Computed values

We ran r2SCAN on HSE06 geometries on Mg on Ti's site next to a vacancy of O in tetragonal SrTiO3 [I4/mcm] (charge +1, spin 1/2, on the O site with 4 Sr and 2 Ti at a mean 2.49 Å, about C1 symmetry, nucleus: Ti with 5 O at 1.76 to 1.95 Å, 1.94 Å from the atom with the most spin) (remark: this charge is never the stable one; some of the distortion may be the host's own; in a test radical the isotropic part was over 25% off the all-electron value) and found that its ⁴⁷Ti Fermi contact term a_iso is 6.76 MHz and its axial component of the ⁴⁷Ti hyperfine tensor, (A∥ − a_iso)/2 is -0.06 MHz.
We ran HSE06 on the Y_{Ti}-F_{O} associate in anatase (titanium dioxide) (charge +1, spin 1/2, about C2v symmetry, nucleus: Ti with 6 O at 1.82 to 2.14 Å, 2.14 Å from the atom with the most spin, mean of 2 alike) (remark: a lower, rearranged state exists) and found that its ⁴⁷Ti Fermi contact term a_iso is 2.77 MHz, its axial component of the ⁴⁷Ti hyperfine tensor, (A∥ − a_iso)/2 is -0.15 MHz, its C_Q(⁴⁷Ti) is 29.0 MHz, its EFG asymmetry parameter η is 0.52, its Voronoi spin population of the atom is -0.019 electrons and its integrated s spin density inside the atomic PAW sphere is -0.001 electrons.